We ran r2SCAN molecular dynamics on the recoil ejection of HfF5 from the surface of rearranged form of amorphous HfO2 with F, then modified (added HF: 6.7 per nm²) (kick along the outward normal to the group HfF5 as a whole with ligands that it shared with its neighbours, which has 2 Hf-F and 3 F-Hf bonds to the surface and whose Hf lies 1.62 Å below the highest atom, 1.19 nm² cell at 0 K, one trajectory after a recoil of 12.83 eV) (remark: may be off, as the trajectory didn't conserve energy well; a learned potential made the glass) and found that its out-of-plane translational kinetic energy of the HfF₅ group at time 17.8 fs is 10.82 eV, its out-of-plane translational kinetic energy of the HfF₅ group at time 37.3 fs is 8.58 eV, its out-of-plane translational kinetic energy of the HfF₅ group at time 58.3 fs is 7.63 eV, its out-of-plane translational kinetic energy of the HfF₅ group at time 79.3 fs is 7.31 eV, its out-of-plane translational kinetic energy of the HfF₅ group at time 101.8 fs is 6.90 eV and its out-of-plane translational kinetic energy of the HfF₅ group at time 125.8 fs is 6.46 eV.